Calculations on Mn6Hg2CN (P4/mmm) with DFT (LDA) yield a calculated energy band gap of 0.00 eV. Calculations on SrNaInHg (P4/nmm) (1 + 1 superlattice) with PET-OMat-S (machine-learned potential) yield an average volume per atom of 30.2 Å3/atom.